Simulation summary

With rev-vdW-DF2, we obtain for SiClI3* ⟶ SiI3* + Cl* at the Ni-terminated (100) facet of δ-phase Ni2Si (lattice constants b < a < c) (remark: DFT didn't follow the whole path) a Cl-Si distance in the transition state (breaking bond) of 2.06 Å, a magnitude of the transition state's imaginary frequency (rigid slab) of 8 cm-1, a net Bader charge on the adsorbate in the transition state of 0.07 e and a zero-point correction to the forward barrier of 0.00 eV. With rev-vdW-DF2, we obtain for cleavage of chlorine from surface-bound SiBrCl2, with SiBrCl and Cl both staying adsorbed, on Mo3Si(110) terminated by silicon a Cl-Si distance in the transition state (breaking bond) of 3.09 Å, a magnitude of the transition state's imaginary frequency (rigid slab) of 85 cm-1, a net Bader charge on the adsorbate in the transition state of -0.64 e and a zero-point correction to the forward barrier of -0.02 eV.